First-principles data

Within r2SCAN, Hg on the Hf site in m-HfO2 (minimum-energy configuration at every charge state) (remark: the supercell may bias an open shell's anisotropy; not checked against measurements) is found to have a minimum principal component of the elastic dipole tensor, charge state -1, Fermi level at the valence band maximum (positive for expansion) of 6.9 eV, a middle principal elastic dipole moment at charge -1, Fermi level at VBM (sign convention: positive expands the crystal) of 12.1 eV and a largest principal value of the elastic dipole tensor in charge state -1 with the Fermi level at the VBM (positive for lattice expansion) of 14.2 eV.

the first intermediate in the aqueous cleavage of the B-O bond of B(OH)2-OSi(OH)3 (a cluster model of borosilicate glass) by acid hydrolysis with H3O⁺ (3 further explicit waters, etchant at 1 mol/L, associative path; at this point: adduct) was studied in ωB97M-V/SMD//B3LYP-D4, where its Wiberg bond index of the B–O bond to the leaving group equals 0.82, its IAO charge on the central B atom equals 0.93 e and its IAO charge on the leaving O equals -0.89 e.

The reaction O-H* + MoOCl4 → O-MoCl4(OH)* on amorphous Si2N2O with 1.7 NH2, 3.4 OH and 3.4 NH per nm² (1.18 nm² cell, gas at 10 Pa) was studied in transition-state theory on HSE06-D3(BJ)//r2SCAN+rVV10 (remark: r2SCAN+rVV10 missed its lab check on sticking probabilities; a higher saddle may lie on the way; its edge-sharing tetrahedra may be unusually reactive; one patch of a glass that a learned potential made; the slab has a lower form; with estimated vibrations), where its log10 k_fwd (k_fwd in s⁻¹, adsorbed reactant) at 250 °C equals 4.0.

Within harmonic transition-state theory on rev-vdW-DF2, the reaction RhF6* + B* → RhF5* + BF* on Rh(111) (remark: this method missed its lab check on barriers) is found to have a 200 °C forward rate constant per site at unit coverages, log10(k/s⁻¹) of 7.1, a 300 °C forward rate constant per site at unit coverages, log10(k/s⁻¹) of 8.0, a 400 °C forward rate constant per site at unit coverages, log10(k/s⁻¹) of 8.7 and a 300 °C reverse rate constant per site at unit coverages, log10(k/s⁻¹) of -20.1.

The reaction [C2H3O2]* + MoF6 → F* + [C2H3O2]MoF5* at a full inhibitor layer of acetic acid (bound by AcOH → C2H3O2* + ½ H2; 5.6 per nm²) on clean TiN(100) surface (1.78 nm² supercell, gas pressure 10 Pa) was studied in transition-state theory on optB88-vdW//r2SCAN+rVV10 (remark: not checked against measurements; each molecule is taken to wait as the bound ion; from a constrained structure, not a true saddle; its electronic state is in doubt; the adsorbed precursor is ionized, so this holds only at about one per cell; the product can fall back, so it assumes a further step that takes 1 s; with estimated vibrations), where its log10 of the net rate per site in s⁻¹ at 250 °C, ignoring competing reactions equals -3.1, its log10 of the net rate per site in s⁻¹ at 400 °C, ignoring competing reactions equals -3.0 and its log10 of the net rate per site in s⁻¹ at 550 °C, ignoring competing reactions equals -4.6.

Within r2SCAN+rVV10, TiO2 in the rutile structure with Y on 2 of the Ti sites and 1 O site left vacant in 8 formula units (most stable configuration found, (001)-oriented film, +2% in-plane biaxial strain, Imm2 symmetry) (remark: not checked against measurements) is found to have a calculated energy gap of 2.95 eV.

the asymmetric 60° grain boundary (3 1 -12)/(0 0 1) in D023 Al3Zr was studied in r2SCAN, where its V_exc per unit area equals 0.21 Å, its minimum Al-Al internuclear distance equals 2.57 Å, its minimum Al–Zr separation equals 2.66 Å and its minimum Zr-Zr internuclear distance equals 3.23 Å.

the gas-phase reaction Al(OMe)3 + H2O → Al(OH)(OMe)2 + MeOH was studied in ωB97M-V//PBE0-D3(BJ) (remark: not checked against measurements; the saddle lies below the separated products; the reactants first form a complex; the barrier from the reactants' complex may be much higher), where its ΔH^‡ at 298 K for one step, referenced to isolated reactants equals -58.3 kJ mol⁻¹, its Gibbs free energy of activation at 298 K and 1 bar (one step, relative to separated reactants) equals -16 kJ mol⁻¹, its Gibbs free energy of activation at 500 K and 1 bar (one step, relative to separated reactants) equals 14 kJ mol⁻¹ and its Gibbs free energy of activation at 700 K and 1 bar (one step, relative to separated reactants) equals 44 kJ mol⁻¹.

Within r2SCAN+rVV10//rev-vdW-DF2, MoOCl3(g) + 3/2 H2O(g) → Mo(s) + 5/4 O2(g) + 3 HCl(g) (remark: this method missed its lab check, putting depositions too far uphill) is found to have an electronic energy change of the reaction, ΔE of 6.68 eV, a free energy change of the reaction at 200 °C, 1 bar of each gas of 5.52 eV, a free energy change of the reaction at 300 °C, 1 bar of each gas of 5.34 eV and a free energy change of the reaction at 400 °C, 1 bar of each gas of 5.15 eV.

Within transition-state theory with Eckart tunneling on ωB97M-V//ωB97X-D3(BJ), the addition channel of the gas-phase MoO2Br2 + N2H4 reaction leading to MoO(NH2NH)(OH)Br2 (remark: not checked against measurements; may be far slower at low pressure) is found to have a log₁₀[k_∞(100 °C)/(cm³ molec⁻¹ s⁻¹)] of -23.4, a log₁₀[k_∞(200 °C)/(cm³ molec⁻¹ s⁻¹)] of -21.8, a log₁₀[k_∞(300 °C)/(cm³ molec⁻¹ s⁻¹)] of -20.6 and a log₁₀[k_∞(400 °C)/(cm³ molec⁻¹ s⁻¹)] of -19.8.

The reaction O-H* + Si2Cl6 → O-SiCl3* + SiHCl3 on methylated a-SiO2 representing SiOCH, with surface densities of 2.8 nm⁻² for Si-CH3 and 1.4 nm⁻² for OH (1.45 nm² of surface per supercell) was studied in r2SCAN+rVV10 (remark: not checked against measurements; one patch of a glass that a learned potential made; the slab may have a lower form), where its energy change of reaction from isolated reactants to adsorbed products equals -1.97 eV, its overall energy change of reaction from isolated reactants to isolated products equals -1.46 eV and its by-product desorption energy equals 0.51 eV.

Within r2SCAN+rVV10, a C atom (in CH3; bonded to 3 H, and to Si of the surface) of reacted AlMe3 (split into C2H6Al (on Ge) and CH3 (on Si)) on dimerized (100) surface of Si0.5Ge0.5 with (2×1) periodicity and one hydrogen atom adsorbed on each dimer atom (areal coverage of 0.82 per square nanometer) (remark: one random arrangement of the alloy; other products may be lower) is found to have a bond length d(C-H) of 1.09 Å, a length of the C-Si bond to the substrate of 1.87 Å and a z coordinate relative to the highest non-hydrogen atom of the slab without adsorbate of 1.6 Å.

Within rev-vdW-DF2//r2SCAN+rVV10, bis(ethylcyclopentadienyl)ruthenium adsorbed on a full inhibitor layer of (dimethylamino)trimethylsilane (bound by SiMe3(NMe2) → SiC5H14N* + ½ H2; 2.0 per nm²) on bare Co(0001) (1.47 nm² cell) (remark: not checked against measurements) is found to have a molecular adsorption energy, E(surface + molecule) − E(surface) − E(molecule) of -0.79 eV.

Within LDA on r2SCAN+rVV10 geometries, (0001)-oriented wurtzite ZnO between shorted (111)-oriented rhodium electrodes (8 cation layers thick, fcc Rh strained to match the film, abrupt interfaces, single domain) (remark: the same calculation in HSE06 missed its lab check; carriers spilled into the film in r2SCAN+rVV10, so barriers and fields reflect a pinned band edge, not the interface) is found to have an n-type SBH (polarization away from the interface) of -0.59 eV, an E_C − E_F at the interface that the polarisation points towards of 0.07 eV, a φ_Bp at the interface where P points from the electrode into the film of 1.34 eV and a hole barrier Φ_h at the interface with positive bound polarization charge of 0.68 eV.

e + Mo(O)HCl → Cl + Mo(O)H+ + 2e (dissociative ionization, gas phase) was studied in B2GP-PLYP-D3(BJ)//ωB97X-D3(BJ) (remark: not checked against measurements), where its thermochemical threshold at 0 K equals 12.51 eV.

one additional H atom incorporated in an amorphous Ta36Si14N50 matrix (in one cell, at the highest saddle of the easiest endless path, with nearby atoms Si 1.56, Ta 1.81, Ta 1.84 Å away) was studied in r2SCAN (remark: a learned potential made the glass), where its imaginary vibrational frequency of H in the fixed host (lowest of three modes) equals 753 cm⁻¹, its vibrational wavenumber of H in the frozen host (intermediate of three modes) equals 1687 cm-1 and its H vibrational frequency (frozen host, highest of three modes) equals 2025 cm-1.

Within transition-state theory with Eckart tunneling on ωB97M-V//ωB97X-D3(BJ), H + Nb(CH3O)5 → H2 + Nb(CH3O)4(HCHO) (abstraction, gas phase) (remark: not checked against measurements) is found to have a log10 of the reaction efficiency k/k_coll at 100 °C in the high-pressure limit of -5.4, a log10 of the reaction efficiency k/k_coll at 200 °C in the high-pressure limit of -4.8, a log10 of the reaction efficiency k/k_coll at 300 °C in the high-pressure limit of -4.4 and a log10 of the reaction efficiency k/k_coll at 400 °C in the high-pressure limit of -4.1.

the gas-phase dissociative ionization e⁻ + GeMe3(Me-amd) → GeMe2(Me-amd) + CH3⁺ + 2 e⁻ (Me-amd: N,N'-dimethylacetamidinato) was studied in PBE0-D3(BJ)//ωB97X-D3(BJ) (remark: not checked against measurements), where its thermochemical threshold at 0 K equals 13.29 eV.

the polar o-phase of HfO2 (Pca2_1) with Si substituting 3.12% of the cations and 3.12% of the O sites left vacant without charge compensation (all stresses relaxed to zero, one SQS model Hf31SiO62, homogeneous (not domain-wall) switching with polar and spacer layers swapped) was studied in HSE06 on r2SCAN+rVV10 geometries, where its calculated energy gap (at the transition state) equals 2.18 eV.

Within RPBE ΔSCF on r2SCAN+rVV10 geometries, a surface Ru atom (bonded to H, 6 Al and 4 Ru; 0.1 Å above the adsorbate-free surface's top heavy atom; one of 2 alike) beside reacted SiH3(NiPr2) (split into C6H15NSi (on Al and Ru) and 2 × H (on Ru)) on bare RuAl(110) (coverage 1.00 per nm²) (remark: its lab check passed, but had no case like this; other products may be lower) is found to have an E_B(Ru 3d5/2) − E_B(substrate Ru 3d5/2) of -0.01 eV.

ZrCp(NMe2)3 adsorbed on amorphous InGaZnO4 with 6.9 OH per nm² (undissociated, 0.86 molecules/nm²) was studied in rev-vdW-DF2//r2SCAN+rVV10 (remark: not checked against measurements; one small patch, and a learned potential made the glass; the surface is metastable, as it has a lower form; at best metastable, as a reacted form is lower in r2SCAN+rVV10), where its E_ads (negative for stable adsorption) equals -1.09 eV.

Within r2SCAN-D4/SMD//B3LYP-D4 with 12 explicit outer waters, the complexation of aqueous [TaO(OH)3(H2O)2] by NH3 to form [TaO(NH3)(OH)3(H2O)] with loss of H2O (remark: not checked against measurements, and ωB97M-V/SMD's mean absolute error on binding constants is 1.8 log units) is found to have a log K value for the reaction at 25 °C of 3.3.

The reaction O(g) → O(surface) on O/Al(100) with 18.9 O atoms nm⁻² adsorbed on the originally clean surface (periodic surface cell, 1.27 nm² in area) was studied in RPBE//r2SCAN+rVV10 (remark: r2SCAN+rVV10 missed its lab check; a rebuilt layer, which a real surface needn't reach), where its mean energy change of the reaction on going from zero to this coverage equals -7.23 eV.

Within r2SCAN+rVV10//rev-vdW-DF2, Ru(cyclo-CCHCHCHCH)* → Ru* + cyclo-CCHCHCHCH* on Ru(10-11) (remark: the same calculation in rev-vdW-DF2 missed its lab check) is found to have a forward barrier E_a,fwd, referenced to the adsorbed reactant of 0.74 eV.

the gas-phase dissociation AlEt2Cl⁻ → AlEtCl + C2H5⁻ was studied in ωB97M-V//ωB97X-D3(BJ) (remark: not checked against measurements), where its dissociation energy at 0 K equals 3.87 eV.

Within r2SCAN, two H trapped at one O vacancy in amorphous In–Ga–O with an In:Ga cation ratio of 1:5 (site-averaged, Fermi level at the conduction band minimum (n-type limit), ½O2 and ½H2 references) (remark: a learned potential made the glass; not checked against measurements) is found to have a formation energy of the defect in the +2 charge state of 3.75 eV and a formation energy of the defect in the 0 charge state of 4.20 eV.

Within HSE06 on r2SCAN+rVV10 geometries, polar orthorhombic (Pca21) HfO2 with Sr on 3.12% of the cation sites and compensating vacancies on 1.56% of the O sites ((111) film at +2% biaxial strain, one quasi-random Hf31SrO63 cell, uniform polarization reversal with oxygen crossing the cation planes, through Pbcm) is found to have a calculated energy gap (at the transition state) of 5.05 eV.

the gas-phase dissociative ionization e⁻ + BMeF2 → BMeF + F⁺ + 2 e⁻ was studied in r2SCAN-D4//ωB97X-D3(BJ) (remark: not checked against measurements), where its thermochemical threshold at 0 K equals 24.75 eV.

An F atom (bonded to 2 W of the surface) of reacted MoF6 (split into F4Mo (on W) and 2 × F (on W)) on W(110) (clean surface) (areal coverage of 0.88 per square nanometer) was studied in PBEsol ΔSCF on r2SCAN+rVV10 geometries (remark: not checked against measurements; other products may be lower), where its F 1s core-level shift (CLS) from F bound to Mo in gas-phase MoF6 after conversion to the vacuum scale by adding the adsorbate-free surface's work function equals -3.70 eV.

Within HSE06 (partly with r2SCAN force constants) + T-matrix and Boltzmann transport, As on the Al site in w-AlN (defect charge -2, As in a relaxed off-site position, scattering by free carriers excluded, 1e20 defects per cm³, mean over crystal directions) (remark: the same calculation in r2SCAN missed its lab check on dopants that give free carriers; the defect's scattering is probably a little low; from a small supercell, whose images affect the defect strongly) is found to have a 300 K lattice thermal conductivity with phonon MFPs boundary-limited to 20 nm of 23.9 W/m·K, a 300 K lattice thermal conductivity with phonon MFPs boundary-limited to 100 nm of 41.7 W/m·K and a 300 K lattice thermal conductivity with phonon MFPs boundary-limited to 1000 nm of 57.9 W/m·K.

the reaction MoO(NH)(OH)* → MoO(NH)* + OH* on Mo/N-terminated β-Mo2N(001) was studied in r2SCAN+rVV10//rev-vdW-DF2 (remark: the same calculation in rev-vdW-DF2 missed its lab check; the program warned about an electronic state), where its forward barrier E_a,fwd, referenced to the adsorbed reactant equals 0.52 eV.

Within CCSD(T)//ωB97X-D3(BJ), the gas-phase dissociation AlMe(nBu) → Al(nBu) + CH3 (remark: not checked against measurements) is found to have a BDE at 0 K of 1.87 eV.